Computed values

Q: What does r2SCAN+rVV10 give for amorphous SiO₀.₄₆₁N₁.₀₂₆ (remark: a learned potential made the glass; this method failed its lab check; its conductivities tend to be low)?
A: The κ_AF(600 K) is 1.56 W m⁻¹ K⁻¹.

Task: estimate the r2SCAN+rVV10 result for amorphous Ge₃₇Sn₁₃Te₂₉Se₂₁ (remark: a learned potential made the glass; this method failed its lab check; its conductivities tend to be low).
Answer: κ_AF(600 K) 0.174 W m⁻¹ K⁻¹